KCuS (space group P63/mmc) was studied in MACE-MPA-0 (machine-learned potential), where its volume equals 22.5 Å³ per atom.
Within rVV10, 1T-hafnium(IV) selenide (space group P$\bar{3}$m1) (-3.6% isotropic strain within the (0001) plane) (remark: without LO-TO splitting) is found to have a top optical phonon of 222 cm⁻¹.
AgGaSeTe (space group I212121) (on the lattice of AgInSeTe) was studied in PBEsol (remark: doubtful: the gap is so narrow that the bands may be crossed or inverted), where its theoretical smallest direct gap equals 0.026 eV.
rubidium gold sulfide (RbAuS$_2$) (space group P4/mbm) was studied in SevenNet-l3i5 (machine-learned potential), where its bulk modulus equals 22 GPa.
BaTa$_2$O$_6$ (barium metatantalate) (space group C2/m) was studied in mTASK, where its mean electron mass equals 1.08 electron masses.
the Ti-Pt-Ga compound TiPt$_2$Ga (space group P6$_3$/mmc) was studied in PBEsol, where its energy of formation equals -0.84 eV per atom.
Within HSE06, AuRbCs$_2$C$_4$N$_4$ (space group Cc) is found to have an energy of formation of -0.17 eV per atom.
Within r2SCAN, Sr$_2$Ca$_2$Pb$_2$P$_2$BiSb (space group Cm) is found to have a hole mass (harmonic mean over directions) of 0.580 m_e.
Y4AsP2Te (space group Cmmm) was studied in PBEsol, where its energy of formation equals -1.60 eV per atom.
Within SOGGA, the Sc-Cd compound Sc$_2$Cd (space group Cmcm) (using the Sc$_2$Zn cell parameters) is found to have a density of states within about 0.2 eV of the Fermi level of 1.097 states/eV per atom.
orthorhombic LaBiSc2O6 (space group No. 44) was studied in TASK, where its mean electron mass equals 0.81 electron masses.
Ti2HfCN2 (space group Imm2) (on the lattice of Ti2NbCN2) was studied in PBEsol, where its resistivity at 300 K equals 13.2 μΩ cm.
Within LDA, ordered Ta$_{1.5}$Nb$_{0.5}$W$_3$Ti (space group Immm) is found to have a density of states within about 0.4 eV of the Fermi level of 0.957 states/eV per atom.
Ar (argon) (space group Pm$\bar{3}$n) (3 GPa) was studied in LDA, where its lowest optical phonon at the zone centre (negative if imaginary) equals 46.05 cm⁻¹.
Ba$_3$Br$_5$Cl (space group Amm2) was studied in PBEsol, where its bulk modulus equals 33 GPa.
Within HSE06, magnesium osmium ruthenium oxide (Mg$_2$OsRuO$_8$) (space group P2) is found to have a volume of 10.8 Å³ per atom.